{"formula": "Ti2Pd2In", "sg": "P4/mbm", "xc": "DFT (r2SCAN)", "remark": "the magnetic order is undecided", "size of the spin polarisation at Fermi level [%]": 28}
{"formula": "cubic BaOsO3", "xc": "DFT (r2SCAN)", "size of the spin polarisation at Fermi level [%]": 28}
{"formula": "LaCr2B6", "sg": "Immm", "xc": "DFT (r2SCAN)", "size of the spin polarisation at Fermi level [%]": 0.0}
{"formula": "Ce2GeO2", "sg": "I4/mmm", "xc": "DFT (r2SCAN)", "size of the spin polarisation at Fermi level [%]": 0.0}
{"formula": "SnNb2Se4", "sg": "R-3m", "xc": "r2SCAN+rVV10", "remark": "the magnetic order is undecided", "size of the spin polarisation at Fermi level [%]": 30}